When Bi₂LuO₄Cl (P4/mmm, tetragonal) is calculated with DFT-HSE06, the calculated Eg^dir is 2.75 eV. We ran DFT-HSE06 on rubidium cadmium fluoride (I4/mcm, tetragonal) and found that its calculated Eg^dir is 5.28 eV.